{"compound": "C diffusion along the Σ19 (116)[1-10] symmetric tilt grain boundary in bcc Mo", "method": "RPBE", "remark": "the same calculation in r2SCAN missed its lab check", "sum of migration energy along [1-10] and any defect formation energy [eV]": 0.95, "sum of migration energy along [33-1] and any defect formation energy [eV]": 3.11, "activation energy difference relative to bulk diffusion, along the easiest direction [eV]": -0.29, "Qgb,min − Q_bulk + E_seg [eV]": -2.54}